DFT results

| formula | symmetry | theory | states at Fermi level with spin-orbit coupling [per eV per atom] |
|---|---|---|---|
| Zr₆Bi₂Sb | #189 | r2SCAN | 0.87 |